DFT results

[r2SCAN+rVV10] single Cu adatom on 0.25 ML O/Cu(100) (remark: the added element's arrangement is assumed): nearest-neighbor Cu distance at the saddle point of the minimum-barrier hop = 2.30 Å, saddle-point height over the outermost atom of the clean surface, lowest-energy hopping path = 1.02 Å, net Bader charge at the saddle point of the lowest-energy hopping path = 0.17 e, magnitude of the Hirshfeld atomic spin population N↑ − N↓ of the adatom at the easiest hop's saddle point = 0.00 μ_B